| formula | space group | method | cell volume per atom [Å3/atom] |
|---|---|---|---|
| cubic Ge₆Pd₂₀Sr₃ | Fm3̄m, cubic | r²SCAN | 17 |
| orthorhombic RbS₃YZn | Cmcm, orthorhombic | r²SCAN+rVV10 | 25 |
| tetragonal As₂LaO₂Pd₂Pu | P4mm, tetragonal | r²SCAN | 18 |
| triclinic Fe₂Li₄O₇Si | P1̄, triclinic | r²SCAN+U | 8 |
| rhombohedral Co₇La₃Zn₂ | R3̄m, rhombohedral | r²SCAN | 16 |
| Hf2TcRu | Fm-3m | r²SCAN | 17 |
| tetragonal Cr₅P₄ | I4/m, tetragonal | r²SCAN | 15 |
| monoclinic CsRh₅Se₈ | C2/m, monoclinic | r²SCAN | 22 |